Calculated properties

compound & symmetry & experimental value & method & remark & energy of formation [eV per atom] \\
\hline
BaCuGe₃ & No. 107 & - & MACE-MPA-0 (machine-learned potential) & - & -0.33 \\
Sb₃AsNb₄O₁₆ & No. 1 & - & DFT (LDA) & doubtful: it includes the strain energy of another functional's geometry & -2.44 \\
Ti₃Te & No. 194 & - & PET-OMAD-S (machine-learned potential) & - & -0.34 \\
AcScTeO6 & P312 & - & MACE-MPA-0+D3(BJ) (machine-learned potential) & - & -2.73 \\
Zr₂SSe₂Te & No. 156 & - & rVV10 & - & -1.29 \\
La₂GaCu₃O₆ & No. 12 & - & DFT-HSE06 & - & -2.04 \\
Mg₂AuAg & No. 123 & - & optB88-vdW & - & -0.44 \\
Mg₃Sc₂Au₂Zn & No. 115 & - & DFT-PBEsol & - & -0.50 \\
Rb4HCl3 & Cmmm & - & PET-MAD-S 1.6+D3(BJ) (machine-learned potential) & - & -1.79 \\
Zr₄Ta₄ZnAu₃ & No. 107 & - & r²SCAN+D3(BJ)-ATM & - & -0.29 \\
AgCuIn₂Se₂Te₂ & No. 5 & - & MACE-MPA-0 (machine-learned potential) & - & -0.37 \\
KBe2BO3F2 & R32 & - & DFT (LDA) & doubtful: it includes the strain energy of another functional's geometry & -3.06 \\
SrGeAs₂O₈ & No. 12 & - & DFT-PBEsol & - & -1.77 \\
Na₂AsInTe₄ & No. 10 & - & AM05 & doubtful: it includes the strain energy of another functional's geometry & -0.42 \\
MgCuAl & No. 189 & - & DFT-r2SCAN & - & -0.13 \\
Nb3Ir & Pm-3n & - & DFT (LDA) & - & -0.42 \\
SrLaNS & No. 160 & - & DFT-r2SCAN & - & -1.92 \\
wurtzite cadmium monoxide & No. 186 & CdO (NaCl structure, Fm-3m): formation enthalpy = -61 kcal/mol, or -1.32 eV/atom & DFT-HSE06 & doubtful: it includes the strain energy of another functional's geometry & -1.03 \\
RbAg₂RhF₆ & No. 148 & - & PET-MAD-S 1.6+D3(BJ) (machine-learned potential) & - & -1.82 \\
ZrB & Cmcm & - & DFT-PBEsol & - & -0.73 \\
VTa4NbC6 & P3m1 & - & optB86b-vdW & - & -0.64 \\
RbSrH₂F & No. 123 & - & r²SCAN+D3(BJ) & - & -1.53 \\
Cu₂Ga₂S₃Se & No. 160 & - & DFT (LDA) & doubtful: it includes the strain energy of another functional's geometry & -0.31 \\
Ca₂CN₂O & No. 166 & - & MS1 & - & -1.60 \\